Calculated properties

(CH3)3CNH2* → CH3C(CH2)(CH3)NH2* + H* on Rh(111) precovered with 6.0 Cl/nm², A = 1.01 nm²
functional: optB88-vdW//rev-vdW-DF2
remark: the same calculation in rev-vdW-DF2 missed its lab check on clean surfaces' barriers; the barrier may be too high, as the path starts above the reactants' lowest state
activation energy from the adsorbed reactant: 0.88 eV
transition-state energy relative to that on the clean surface, both referenced to the gas phase: 0.24 eV

the reaction HCOOH* → HCOO* + H* on Ru(0001) precovered with 1.9 (MeCp) per nm², 1.59 nm² cell
functional: rev-vdW-DF2
remark: this method missed its lab check on clean surfaces' barriers
activation energy from the adsorbed reactant: 0.23 eV
reverse activation energy relative to the separately adsorbed products: 1.63 eV

reaction Ir(C2H4)2(Cp)* → Ir(C2H4)2* + (Cp)* on Ir(211) precovered with 5.5 H per nm², A = 1.82 nm²
functional: rev-vdW-DF2
remark: this method missed its lab check on clean surfaces' barriers; an adsorbate's ring lies on the surface, and has nearly left its metal; the barrier may be far too high, as the path may not begin at the reactant's lowest pose
activation energy from the adsorbed reactant: 1.32 eV

the reaction Mo(CH2CHCH2)Cp(CO)2* → Mo(CH2CHCH2)Cp(CO)* + CO* on Mo(321) precovered with 10.8 H per nm², 1.67 nm² cell
functional: optB88-vdW//rev-vdW-DF2
remark: the same calculation in rev-vdW-DF2 missed its lab check on clean surfaces' barriers; an adsorbate's ring lies on the surface, and has nearly left its metal; the saddle has no imaginary mode on a rigid slab
activation energy from the adsorbed reactant: 0.09 eV

CH3CCHC(CH3)O* → CH3CCHCCH3* + O* step on the (101) face of Al/Cu-terminated θ-CuAl2
functional: optB88-vdW//rev-vdW-DF2
remark: the same calculation in rev-vdW-DF2 missed its lab check; the surface itself rearranges
activation energy from the adsorbed reactant: 0.58 eV

formation of cyclo[C(CH2CH3)CH2CH2CHCH]* and H* from cyclo[C(CH2CH3)CH2CH2CH2CH]* on the RuAl(110) facet with Al/Ru termination
functional: r2SCAN+rVV10//rev-vdW-DF2
remark: the same calculation in rev-vdW-DF2 missed its lab check; the slab's lower magnetic state isn't used
activation energy from the adsorbed reactant: 0.30 eV
transition-state level on the energy profile, with the gas-phase reactant as zero: -1.31 eV